Calculated properties

Formula; Symmetry; Functional; Remark; Result
CuSiAsS; R3m; HSE06 + spin-orbit coupling; -; "600 K intrinsic carrier concentration 5.3e+15 cm⁻³; 900 K intrinsic carrier concentration 2.6e+17 cm⁻³"
orthorhombic Zn3Sr2O5; Immm; r²SCAN + spin-orbit coupling; The undoped crystal's own electrons and holes change the coefficient by 10 μV/K or more up to 10¹⁸ per cm³ at 900 K, and the second set's often at heavier doping and lower temperature too. Those values hang on the gap, and on giving electrons and holes the same relaxation time. r2SCAN usually makes a gap too narrow. HSE06 gives these bands a gap of 2.01 eV; "600 K intrinsic carrier concentration 5.6e+15 cm⁻³; 900 K intrinsic carrier concentration 2.3e+17 cm⁻³"
tetragonal CuSmP2; I4/mmm; r²SCAN + spin-orbit coupling; The undoped crystal's own electrons and holes change the coefficient by 10 μV/K or more up to 10²¹ per cm³ at 300 K, up to 10²¹ at 600 K and up to 10²¹ at 900 K, and the second set's often at heavier doping and lower temperature too. Those values, of which some even have their sign reversed, hang on the overlap, and on giving electrons and holes the same relaxation time. r2SCAN can close a real gap. In the DFT code and without spin-orbit coupling, HSE06 gives these bands no gap; "300 K intrinsic carrier concentration 2.3e+21 cm⁻³; 600 K intrinsic carrier concentration 2.3e+21 cm⁻³; 900 K intrinsic carrier concentration 2.3e+21 cm⁻³"
triclinic AsTeSe2; P1; r²SCAN + spin-orbit coupling; The undoped crystal's own electrons and holes change the coefficient by 10 μV/K or more up to 10¹⁸ per cm³ at 900 K, and the second set's often at heavier doping and lower temperature too. Those values hang on the gap, and on giving electrons and holes the same relaxation time. r2SCAN usually makes a gap too narrow. HSE06 gives these bands a gap of 1.35 eV; "600 K intrinsic carrier concentration 1e+16 cm⁻³; 900 K intrinsic carrier concentration 4.8e+17 cm⁻³"
triclinic Mo2RuSe4; P-1; HSE06 + spin-orbit coupling; -; "600 K intrinsic carrier concentration 1.6e+16 cm⁻³; 900 K intrinsic carrier concentration 5.9e+17 cm⁻³"
monoclinic ZnCd2Te3; Cc; r²SCAN + spin-orbit coupling; -; "600 K intrinsic carrier concentration 2.2e+14 cm⁻³; 900 K intrinsic carrier concentration 1.6e+16 cm⁻³"
rhombohedral GaZnAsS; R3m; HSE06 + spin-orbit coupling; -; 900 K intrinsic carrier concentration 1.8e+14 cm⁻³
TaNiP; Pnma; r²SCAN + spin-orbit coupling; The undoped crystal's own electrons and holes change the coefficient by 10 μV/K or more up to 10²¹ per cm³ at 300 K, up to 10²¹ at 600 K and up to 10²¹ at 900 K, and the second set's often at heavier doping and lower temperature too. Those values hang on the overlap, and on giving electrons and holes the same relaxation time. r2SCAN can close a real gap. HSE06 gives these bands no gap; "300 K intrinsic carrier concentration 2.6e+20 cm⁻³; 600 K intrinsic carrier concentration 4.2e+20 cm⁻³; 900 K intrinsic carrier concentration 7.2e+20 cm⁻³"
orthorhombic ScCuBaTe3; Cmcm; HSE06 + spin-orbit coupling; -; "300 K intrinsic carrier concentration 6.7e+13 cm⁻³; 600 K intrinsic carrier concentration 6.8e+16 cm⁻³; 900 K intrinsic carrier concentration 9.6e+17 cm⁻³"
tetragonal WO3; P-421m; r²SCAN + spin-orbit coupling; -; 900 K intrinsic carrier concentration 1.6e+16 cm⁻³
wurtzite BP; P63mc; HSE06 + spin-orbit coupling; -; 900 K intrinsic carrier concentration 1.2e+15 cm⁻³
rhombohedral InBi3Te6; R3m; r²SCAN + spin-orbit coupling; The undoped crystal's own electrons and holes change the coefficient by 10 μV/K or more up to 10¹⁹ per cm³ at 300 K, up to 10²⁰ at 600 K and up to 10²⁰ at 900 K, and the second set's often at heavier doping and lower temperature too. Those values, of which some even have their sign reversed, hang on the gap, and on giving electrons and holes the same relaxation time. r2SCAN usually makes a gap too narrow. HSE06 gives these bands a gap of 0.03 eV; "300 K intrinsic carrier concentration 3.2e+18 cm⁻³; 600 K intrinsic carrier concentration 1.3e+19 cm⁻³; 900 K intrinsic carrier concentration 3.8e+19 cm⁻³"
Cu2CdGeTe3Se; Cm; r²SCAN + spin-orbit coupling; The undoped crystal's own electrons and holes change the coefficient by 10 μV/K or more up to 10¹⁹ per cm³ at 300 K, up to 10²⁰ at 600 K and up to 10²⁰ at 900 K, and the second set's often at heavier doping and lower temperature too. Those values, of which some even have their sign reversed, hang on the gap, and on giving electrons and holes the same relaxation time. r2SCAN usually makes a gap too narrow. HSE06 gives these bands a gap of 0.52 eV; "300 K intrinsic carrier concentration 2.4e+18 cm⁻³; 600 K intrinsic carrier concentration 1.1e+19 cm⁻³; 900 K intrinsic carrier concentration 2.8e+19 cm⁻³"
orthorhombic ordered Mg0.75Hg0.25O; Cmmm; r²SCAN + spin-orbit coupling; The undoped crystal's own electrons and holes change the coefficient by 10 μV/K or more up to 10¹⁸ per cm³ at 900 K, and the second set's often at heavier doping and lower temperature too. Those values hang on the gap, and on giving electrons and holes the same relaxation time. r2SCAN usually makes a gap too narrow. HSE06 gives these bands a gap of 2.09 eV; 900 K intrinsic carrier concentration 5.1e+16 cm⁻³
monoclinic Sn3S4; C2/m; HSE06 + spin-orbit coupling; -; "600 K intrinsic carrier concentration 1.9e+16 cm⁻³; 900 K intrinsic carrier concentration 4.9e+17 cm⁻³"
LiAlGe; F-43m; HSE06 + spin-orbit coupling; -; "300 K intrinsic carrier concentration 1.1e+16 cm⁻³; 600 K intrinsic carrier concentration 1.1e+18 cm⁻³; 900 K intrinsic carrier concentration 6.8e+18 cm⁻³"
FeAl3; P42/mnm; HSE06 + spin-orbit coupling; -; "300 K intrinsic carrier concentration 1.1e+14 cm⁻³; 600 K intrinsic carrier concentration 1.9e+17 cm⁻³; 900 K intrinsic carrier concentration 3.3e+18 cm⁻³"
triclinic Mo5Cu4O17; P-1; HSE06 + spin-orbit coupling; The electrons are so heavy that they may hop rather than move in bands, which the calculation assumes; 900 K intrinsic carrier concentration 4.8e+16 cm⁻³
monoclinic Ca2N2F; C2/c; r²SCAN + spin-orbit coupling; The undoped crystal's own electrons and holes change the coefficient by 10 μV/K or more up to 10²¹ per cm³ at 300 K, up to 10²¹ at 600 K and up to 10²¹ at 900 K, and the second set's often at heavier doping and lower temperature too. Those values, of which some even have their sign reversed, hang on the overlap, and on giving electrons and holes the same relaxation time. r2SCAN can close a real gap. HSE06 gives these bands no gap; "300 K intrinsic carrier concentration 3.1e+21 cm⁻³; 600 K intrinsic carrier concentration 3.1e+21 cm⁻³; 900 K intrinsic carrier concentration 3.1e+21 cm⁻³"
orthorhombic Ga2Te2S; Imm2; r²SCAN + spin-orbit coupling; -; 900 K intrinsic carrier concentration 4.2e+15 cm⁻³
orthorhombic CuYBaTe3; Cmcm; r²SCAN + spin-orbit coupling; The undoped crystal's own electrons and holes change the coefficient by 10 μV/K or more up to 10¹⁸ per cm³ at 600 K and up to 10¹⁹ at 900 K, and the second set's often at heavier doping and lower temperature too. Those values hang on the gap, and on giving electrons and holes the same relaxation time. r2SCAN usually makes a gap too narrow. HSE06 gives these bands a gap of 0.90 eV; "300 K intrinsic carrier concentration 1e+14 cm⁻³; 600 K intrinsic carrier concentration 9.7e+16 cm⁻³; 900 K intrinsic carrier concentration 1.3e+18 cm⁻³"
HgAl2Te4; I-4; HSE06 + spin-orbit coupling; -; 900 K intrinsic carrier concentration 1.5e+15 cm⁻³
tetragonal In2CdSiAs4; I-42m; r²SCAN + spin-orbit coupling; The undoped crystal's own electrons and holes change the coefficient by 10 μV/K or more up to 10¹⁹ per cm³ at 900 K, and the second set's often at heavier doping and lower temperature too. Those values hang on the gap, and on giving electrons and holes the same relaxation time. r2SCAN usually makes a gap too narrow. HSE06 gives these bands a gap of 0.94 eV; "600 K intrinsic carrier concentration 2.1e+16 cm⁻³; 900 K intrinsic carrier concentration 3.3e+17 cm⁻³"
rhombohedral GaGeSe; R-3m; r²SCAN + spin-orbit coupling; The undoped crystal's own electrons and holes change the coefficient by 10 μV/K or more up to 10¹⁸ per cm³ at 900 K, and the second set's often at heavier doping and lower temperature too. Those values hang on the gap, and on giving electrons and holes the same relaxation time. r2SCAN usually makes a gap too narrow. HSE06 gives these bands a gap of 0.98 eV; "600 K intrinsic carrier concentration 2.1e+16 cm⁻³; 900 K intrinsic carrier concentration 3.7e+17 cm⁻³"